{"compound": "GaZnSr", "space_group": "P6_3/mmc", "method": "r²SCAN", "mass density [g/cc]": 4.89, "formation energy with respect to competing phases [meV per atom]": 17, "cohesive energy [eV atom⁻¹]": 2.44, "DOS at E_F [per eV per atom]": 0.61}